Calculated properties

formula	system	theory	remark	result
amorphous In-Ga-Zn oxide (In:Ga:Zn = 1:1:4)	Zn atom (bonded to 5 O; 2.42 Å from the defect) at interstitial H (charge -1; as a hydroxyl; nearest metals Zn at 2.2 Å, Zn at 2.4 Å, Zn at 2.4 Å, Ga at 2.6 Å and In at 2.9 Å)	HSE06 on r²SCAN geometries	such values missed their lab check; a learned potential made the glass; it may ionize in a larger cell; metals trap two of the electrons, and in HSE06 such forms are almost never as stable as charge +1; the sign means little, as η is near 1	quadrupole coupling C_Q of ⁶⁷Zn 15.2 MHz
amorphous InGaZnO$_{4}$ quenched at 3 K/ps	Zn atom (bonded to 4 O; 2.77 Å from the defect) at an O vacancy (charge +2; the missing O was bonded to 1 In and 2 Ga; nearest metals Ga at 2.4 Å, Zn at 2.7 Å, Ga at 2.7 Å, In at 2.8 Å and Zn at 2.8 Å)	HSE06 on r²SCAN geometries	such values missed their lab check; a learned potential made the glass	quadrupole coupling C_Q of ⁶⁷Zn 24.6 MHz
amorphous In-Ga-Zn-O (In:Ga:Zn = 3:1:2)	Zn atom (bonded to 4 O; 3.65 Å from the defect) at an O vacancy (charge +2; the missing O was bonded to 3 In and 1 Ga; nearest metals Ga at 2.2 Å, In at 2.3 Å, In at 2.4 Å, In at 2.5 Å and Zn at 3.2 Å)	r²SCAN	such values missed their lab check; a learned potential made the glass	quadrupole coupling C_Q of ⁶⁷Zn 16.9 MHz; field-gradient asymmetry η 0.44
amorphous In-Ga-Zn-O (In:Ga:Zn = 1:3:6)	Zn atom (bonded to 3 O; to 5 O without the defect; 2.23 Å from the defect) at an O vacancy (charge +2; the missing O was bonded to 1 Ga and 3 Zn; nearest metals Zn at 2.2 Å, Ga at 2.5 Å, Zn at 2.6 Å, Zn at 2.7 Å and Zn at 3.4 Å)	r²SCAN	such values missed their lab check; a learned potential made the glass	quadrupole coupling C_Q of ⁶⁷Zn 47.5 MHz; field-gradient asymmetry η 0.47
amorphous In-Ga-Zn-O (In:Ga:Zn = 5:1:6)	Zn atom (bonded to 4 O; 2.38 Å from the defect) at interstitial H (charge -1; as a hydroxyl; nearest metals Zn at 2.3 Å, Zn at 2.4 Å, In at 2.7 Å, In at 2.7 Å and In at 3.1 Å)	HSE06 on r²SCAN geometries	such values missed their lab check; a learned potential made the glass; metals trap two of the electrons, and in HSE06 such forms are almost never as stable as charge +1; includes a lasting rearrangement of the glass	quadrupole coupling C_Q of ⁶⁷Zn 19.2 MHz
amorphous ternary oxide containing indium and zinc in a mole ratio of 1 to 3	Zn atom (bonded to 4 O; 3.47 Å from the defect) at an O vacancy (charge +2; the missing O was bonded to 2 In and 2 Zn; nearest metals In at 1.6 Å, Zn at 2.8 Å, In at 2.8 Å, Zn at 3.2 Å and Zn at 3.2 Å)	HSE06 on r²SCAN geometries	such values missed their lab check; a learned potential made the glass; includes a lasting rearrangement of the glass	quadrupole coupling C_Q of ⁶⁷Zn 9.2 MHz
amorphous ternary oxide containing indium and zinc in a mole ratio of 1 to 1	Zn atom (bonded to 4 O at 1.92 to 2.10 Å), melt-quench model no. 1, without defects	LAK on r²SCAN geometries	such values missed their lab check; a learned potential made the glass	quadrupole coupling C_Q of ⁶⁷Zn -20.3 MHz
amorphous Ga-Zn oxide (Ga:Zn = 1:2)	Zn atom (bonded to 4 O; 3.08 Å from the defect) at interstitial H (charge +1; as a hydroxyl; nearest metals Ga at 2.4 Å, Zn at 2.5 Å, Zn at 2.6 Å, Ga at 2.8 Å and Zn at 3.1 Å)	LAK on r²SCAN geometries	such values missed their lab check; a learned potential made the glass	quadrupole coupling C_Q of ⁶⁷Zn -18.5 MHz
amorphous In-Zn oxide (In:Zn = 1:5)	Zn atom (bonded to 4 O; 3.19 Å from the defect) at an O vacancy (charge 0; the missing O was bonded to 4 Zn; nearest metals Zn at 1.5 Å, Zn at 1.8 Å, Zn at 2.0 Å, Zn at 2.4 Å and Zn at 3.2 Å)	HSE06 on r²SCAN geometries	such values missed their lab check; a learned potential made the glass	quadrupole coupling C_Q of ⁶⁷Zn 15.0 MHz